First-principles data

As measured, WSi2 (I4/mmm) has a formation enthalpy of -93.5 kJ/mol, or -0.323 eV/atom (298 K). hexagonal WSi2 (P6222) was studied in PBEsol, where its heat of formation equals -0.4 eV per atom.
Within PBEsol, V2Se8I (I422) (-0.75% uniaxial strain parallel to [110]) (remark: doubtful: the gap is so narrow that the bands may be crossed or inverted) is found to have a calculated lowest direct bandgap of 0.069 eV.
Within HSEsol, NiBr3 (R-3) is found to have a largest single-site spin moment (m_max) of 1.245 μ_B.
Sn5C7Si4 (P3m1) was studied in PBEsol, where its crystallographic density D_x equals 5.621 g/cm³, its mean nearest-neighbor separation equals 2.029 Å, its unit-cell parameter a equals 2.977 Å, its unit cell dimension c equals 30.42 Å and its mean distance d_avg of the 4 nearest atoms from the C site equals 1.916 Å.
ordered Cd0.5Zn0.5O (P-4m2) (keeping the MgZnO2 lattice) was studied in LDA, where its mean nearest-neighbor separation equals 1.926 Å and its mean distance d_avg of the 4 nearest atoms from the Cd site equals 2.052 Å.
ordered KCl0.5Br0.5 (R-3m) (+3% uniaxial strain parallel to [11-20]) was studied in SevenNet-l3i5+D3(BJ) (machine-learned potential), where its strain energy per atom equals 1.619 meV atom⁻¹ and its axial stress under uniaxial loading (tensile positive) equals 0.529 GPa.
AgTh2 (I4/mcm) was studied in PET-OMat-S (machine-learned potential) (remark: without LO-TO splitting), where its highest-frequency Γ mode without LO–TO splitting equals 151 1/cm.
Within GFN1-xTB (tight binding), ordered AlP0.25As0.75 (Cm) is found to have an elastic Debye temperature θ_D of 353.2 K.
AlFeNP (P3m1) was studied in PBE (remark: not the ground state), where its net magnetization equals 0.9 μB per atom.
NiCoGeSi (P21) (+0.8% equibiaxial strain in (001)) was studied in PBE, where its calculated bandgap energy equals 0.0 eV.
GaAl3O6 (R-3) (+2% uniaxial strain along [11-20], other dimensions held) was studied in PBE (remark: doubtful), where its directionally averaged hole effective mass (harmonic mean) equals 1.924 m0.
Within PBE, W2VNb (P2/m) (-1.2% uniaxial strain parallel to [010]) is found to have a density of states within about 0.2 eV of the Fermi energy of 0.793 states/eV per atom, an average v_F of 4.919 10⁵ m/s, a strain energy per atom of 1.390 meV atom⁻¹ and an axial stress under uniaxial loading (tensile positive) of -2.473 GPa.